Task: estimate the LAK result for stishovite (SiO2) (P42/mnm) (remark: doubtful: it includes the strain energy of another functional's geometry).
Answer: energy relative to the P213 phase 205.3 meV/atom

Q: What does PBE give for FeSi (Pm-3m) (remark: doubtful: it includes the strain energy of another functional's geometry)?
A: The energy relative to the P213 phase is 25.34 meV/atom.

Q: What does MACE-MPA-0 (machine-learned potential) give for NiSi (P63/mmc) (started as NiAs type)?
A: The energy relative to the P213 phase is 62.42 meV/atom.